1. gaseous ZnMe2(PMe3), name: dimethyl(trimethylphosphine)zinc: B2GP-PLYP-D3(BJ)//ωB97X-D3(BJ) (remark: not checked against measurements) vertical IP 8.13 eV, first adiabatic ionization energy 7.11 eV
2. hydroxyl-terminated α-Al2O3(0001) (15.3 μ-OH/nm²), band of the bend of OH bonded to two Al (the higher in wavenumber of 2 such; 21 modes per cell), lateral cell size 1.4 nm²: rev-vdW-DF2 (remark: such values missed their lab check in r2SCAN+rVV10) mean harmonic wavenumber weighted by IR intensity 911 cm⁻¹
3. amorphous oxide with a metal composition of In:Ga:Zn = 4:2:3, Zn atom (bonded to 4 O; 2.73 Å from the defect) at an O vacancy holding two H (charge 0; as two H on metals; the missing O was bonded to 3 In; nearest metals In at 1.9 Å, In at 2.2 Å, In at 2.3 Å, Zn at 2.9 Å and Zn at 3.2 Å): r²SCAN (remark: such values missed their lab check; a learned potential made the glass) ⁶⁷Zn quadrupolar coupling constant C_Q -15.1 MHz, η_Q 0.36
4. glassy InGaZnO4, In atom (bonded to 5 O and 1 H; to 6 O without the defect; 2.37 Å from the defect) at an O vacancy holding one H (charge +1; as H on metal; the missing O was bonded to 3 In and 1 Ga; nearest metals Ga at 1.9 Å, In at 2.2 Å, In at 2.4 Å, In at 2.6 Å and Ga at 3.6 Å): r²SCAN (remark: not checked against measurements; a learned potential made the glass; without the cell's charged background, about 0.2 eV higher per unit of positive charge; with the core hole its sign may differ) initial-state In 1s core-level binding energy shift relative to the In average in the defect-free film 0.41 eV, In 1s BE shift (initial state only, same atom, defective minus pristine) 0.38 eV